DFT results

DFT-PBE predicts that TiCuAl4 [Amm2] (+1% biaxial strain in the (001) plane) has a calculated band gap of 0.00 eV.
HSE03 predicts that ZrMoS4 [P-6m2] has a calculated band gap of 0.00 eV.
PBE+D3(BJ) predicts that Ag$_5$InSn$_2$ [Pmm2] (under 4 GPa pressure) has a calculated band gap of 0.00 eV.
SCAN predicts that tetragonal Ir2ZnB2 (iridium zinc boride) [I4/mmm] (-3.6% biaxial strain in the (001) plane, other dimensions held) has a calculated band gap of 0.00 eV.